Calculated properties

Formula; Space group; System; Theory; Remark; Result
SrMg₂H₆; P-31m, no. 162; -; vdW-DF-C09; -; lowest optical phonon frequency at Γ (imaginary shown as negative) 71.79 cm⁻¹
Mg₂Hg₄Te₅Se; Cm, no. 8; -; r²SCAN; -; "hole effective mass m_h* harmonically averaged over directions 0.155 mₑ; maximum phonon frequency at Γ (simulation cell) 276.0 cm⁻¹; energy relative to the composition-weighted average of MgHg₂Te₃ and MgHg₂Se₃ in their Imm2 forms -4.669 meV atom⁻¹"
Sr₂N₂H; C2/c, no. 15; -; rVV10; doubtful: it includes the strain energy of another functional's geometry; E_form -0.6 eV per atom
Mn₂NiPt₉; P-3m1, no. 164; (0001) biaxial strain, ε = +2.4%; r²SCAN; -; net spin moment 0.9 μB per atom
Ba₄CaSe₅; R-3m, no. 166; -; r²SCAN; -; calculated minimum direct band gap 2.652 eV
molybdenum monocarbide (MoC); Cmcm, no. 63; -; GGA-PBEsol; without LO-TO splitting; highest Γ-point phonon frequency 564 cm⁻¹
BaSrCu₃O₅; Amm2, no. 38; -; PBEsol+DMFT; -; "largest local d moment surviving at long times in the paramagnet 0.381 Bohr magnetons; largest instantaneous d-shell magnetic moment 0.913 Bohr magnetons; QP mass enhancement 3.197"
TaW₄; R-3m, no. 166; (11-20) biaxial strain, ε = +1%; r2SCAN+SOC; -; atomic volume 16 Å³/atom
Sr₃SSe₂; Immm, no. 71; -; r²SCAN; -; atomic volume 30 Å³/atom
W3Fe; Fm-3m; -; GGA-PBEsol; "not the ground state; without LO-TO splitting"; highest Γ-point phonon frequency 206 cm⁻¹
Sc₂InAlN₄; P2/m, no. 10; ε_[100] = +3.6%, uniaxial; r²SCAN; -; calculated energy gap 1.7 eV
SnGe₄SSe₄; R3m, no. 160; -; r²SCAN; doubtful: it relaxed to a cell whose proportions differ from the given one's by over 8%; E_form -0.2 eV per atom